Computed values

compound & space group & case & method & average volume per atom [Å^3/atom] \\
\hline
Ta3GeSi5 & C2, #5 & - & DFT-r2SCAN & 15 \\
Ag13Zn2 & P-1, #2 & - & DFT-r2SCAN & 17 \\
Pd2Cd3 & P4132 & - & r²SCAN+rVV10 & 18 \\
Fe2GaV3O12 & Cmcm, #63 & - & r²SCAN+U & 12 \\
Na8Ca & I4/mmm, #139 & - & DFT-r2SCAN & 38 \\
Pt2GeSi & P2_1/m, #11 & - & DFT-r2SCAN & 16 \\
SrSi4O9 & Pbcm, #57 & - & DFT-r2SCAN & 14 \\
BaIrGe3 & Cmcm & - & DFT-r2SCAN & 22 \\
Y2W2O7 & I4_1/a, #88 & - & r²SCAN+U & 12 \\
LiNi2TiSi2O8 & Pc, #7 & - & r²SCAN+U & 10 \\
K7La5H2O10 & P-3m1, #164 & - & DFT-r2SCAN & 19 \\
Li4Sr2YAlSiN6 & Cm, #8 & - & DFT-r2SCAN & 12 \\
NdPtPb & P-62m, #189 & - & DFT-r2SCAN & 24 \\
La27AcAs26 & Pm-3m & no spin & r²SCAN+rVV10 & 26 \\
BaHg2F6 & I4/mmm, #139 & - & r²SCAN+U & 16 \\
K2Sr3Ti4O11F2 & I4/mmm & - & r²SCAN+rVV10 & 13 \\
Ba8Zr3Ta4O24 & R-3m, #166 & - & DFT-r2SCAN & 15 \\
VAl4 & Cm & - & DFT-r2SCAN & 15 \\
Sc6Ti20WC26 & Imm2, #44 & - & DFT-r2SCAN & 11 \\
Ni2Sn & I4/mmm, #139 & - & DFT-r2SCAN & 14 \\
Mg7Nb18O36 & Pm, #6 & - & DFT-r2SCAN & 12 \\
NaNi2SbAs2 & P63/mmc & - & DFT-r2SCAN & 18 \\
Li3CuO2 & P4_2/mcm, #132 & - & DFT-r2SCAN & 9 \\
ZnInAsTe & R3m, #160 & - & r²SCANh & 28 \\
Li2MgO2 & P63/mmc & - & r²SCAN+rVV10 & 9 \\
Hf3TaPd5 & P4/nmm, #129 & - & DFT-r2SCAN & 17 \\
HfTa8Al & C2/m, #12 & - & DFT-r2SCAN & 18 \\
Mg5Ti2Nb2C3O6 & P-3m1 & - & r²SCANh & 10 \\
Si3TeO9 & P6_3/m, #176 & - & DFT-r2SCAN & 15 \\
Nb2Ga5Ge & P-4m2, #115 & - & DFT-r2SCAN & 16 \\
CsCl-type RuSi & Pm-3m & - & DFT-PBEsol & 12 \\
Ca2CoNi3Si4 & P-4m2, #115 & - & DFT-r2SCAN & 15 \\